DFT results

Crystal; Space group; System; Functional; Average v_F [10⁵ m/s]; Energy relative to the unstrained structure [meV/atom]; Average of the two in-plane principal stresses (tension taken as positive) [GPa]
PtCoO2; R-3m; +2.4% biaxial strain in the (0001) plane, other dimensions held; PBEsol; 6.252; 18.60; 11.63